Computed values

DFT (LDA) gives a bilayer of GaSe-type GaInS2 (S-Ga-In-S from the bottom) on ZrS2 midway between AbC AccA and AbC BaaB stacking (stacking listed bottom to top, anions in uppercase, layers strained to a common in-plane lattice constant) (remark: not checked against measurements) an energy relative to AbC AccA stacking of 21.93 meV per unit cell, a vdW gap d_vdW (atomic plane to atomic plane) of 3.013 Å and an electrostatic potential of the top vacuum region relative to the bottom one of -359.3 mV.
r2SCAN+rVV10 predicts that a bilayer of GaSe-type Ga2SSe (S-Ga-Ga-Se from the bottom) on PtSe2 midway between AbC AccA and AbC BaaB stacking (sites lettered from the bottom, anions in capitals, strained to a common lattice) (remark: not checked against measurements) has an energy relative to AbC AccA stacking of 14.95 meV per unit cell, a vdW gap d_vdW (atomic plane to atomic plane) of 3.267 Å and an electrostatic potential of the top vacuum region relative to the bottom one of 316.8 mV.
HSE06-D3(BJ) on r2SCAN+rVV10 geometries gives InS/ZrSe2 bilayer with InS in the GaSe structure on top, antiparallel, AbC BaaB stacking (stacking listed bottom to top, anions in uppercase, layers strained to a common in-plane lattice constant) (remark: not checked against measurements; sensitive to the layer spacing, which this method didn't relax) an energy relative to AbC AccA stacking of 14.21 meV per unit cell.
DFT (LDA) gives a bilayer of GaSe-type GaInS2 (S-In-Ga-S from the bottom) on HfSe2 midway between AbC AccA and AbC BaaB stacking (stacking listed bottom to top, anions in uppercase, layers strained to a common in-plane lattice constant) (remark: not checked against measurements) an energy relative to AbC AccA stacking of 23.40 meV per unit cell, a vdW gap d_vdW (atomic plane to atomic plane) of 3.026 Å and an electrostatic potential of the top vacuum region relative to the bottom one of 354.0 mV.
DFT (LDA) predicts that a bilayer of GaSe-type Ga2SSe (Se-Ga-Ga-S from the bottom) on ZrS2 midway between AbC AccA and AbC BaaB stacking (stacking listed bottom to top, anions in uppercase, layers strained to a common in-plane lattice constant) (remark: not checked against measurements) has an energy relative to AbC AccA stacking of 24.03 meV per unit cell, a vdW gap d_vdW (atomic plane to atomic plane) of 3.065 Å and an electrostatic potential of the top vacuum region relative to the bottom one of -92.9 mV.
DFT (LDA) gives a bilayer of GaSe-type GaInS2 (S-In-Ga-S from the bottom) on SnS2 in AbC CbbC stacking (stacking listed bottom to top, anions in uppercase, layers strained to a common in-plane lattice constant) (remark: not checked against measurements) an energy relative to AbC AccA stacking of 66.82 meV per unit cell, a vdW gap d_vdW (atomic plane to atomic plane) of 3.599 Å and an electrostatic potential of the top vacuum region relative to the bottom one of 384.7 mV.